When the point defect Pt_Si in 4H-SiC (4H polytype, charge -2, spin 1, on the hexagonal site of Si, about C3v symmetry, nucleus: Si with 4 C at 1.80 to 1.90 Å, 3.1 Å from the atom with the most spin, mean of 3 alike) is calculated with DFT-HSE06 (remark: the ground state is unsure; the isotropic part lacks core polarization), the eigenvalue of A(²⁹Si) closest to zero is -10.8 MHz, the middle principal silicon-29 HFC value by magnitude is -10.9 MHz and the ²⁹Si A-tensor eigenvalue of greatest magnitude is -12.9 MHz.
We ran DFT-HSE06 on the v_O–Y_Hf pair in hafnon (HfSiO4) (charge 0, spin 1/2, about Cs symmetry, nucleus: Si with 3 O at 1.61 to 1.62 Å, with the most spin) (remark: this charge is never the stable one; the isotropic part lacks core polarization) and found that its eigenvalue of A(²⁹Si) closest to zero is -509 MHz, its middle principal silicon-29 HFC value by magnitude is -511 MHz and its ²⁹Si A-tensor eigenvalue of greatest magnitude is -642 MHz.